Computed values

Within r2SCAN+D4, rock-salt RbI [Fm-3m] is found to have a bulk modulus of 12 GPa. Experiment gives RbI (Fm-3m) a bulk modulus of 10.6 GPa (rocksalt, 293 K).